At the RPBE//rev-vdW-DF2 level, the reaction Ru(acac)2(CO)2* → Ru(CH3C(O)CHC(CH2)O)(acac)(CO)2* + H* on Ru(0001) precovered with 12.6 Si per nm² (1.59 nm² cell, acac: acetylacetonate) (remark: the layer has a lower arrangement that the search missed; the search may have missed a lower arrangement of the layer; DFT didn't follow the whole path) shows an energy of the transition state relative to the gas-phase reactant of 2.54 eV.
According to ωB97M-V/SMD//B3LYP-D4, the aqueous cleavage of the Si-Si bond of SiHF-Si on an edge of a ten-atom cage cut from silicon and capped with H, as on a (100) face (a cluster model of silicon) by NH2O⁻ (3 further explicit waters, etchant at 1 mol/L, associative path) (remark: this method missed its lab check; another path, with a much lower barrier, may be taken instead) has a Gibbs energy barrier at 25 °C (largest rise from the reactants or any minimum reached first) of 54.0 kJ/mol and a log10 of the Eyring rate per bond in s⁻¹ (25 °C, 1 mol/L of etchant) of 3.3.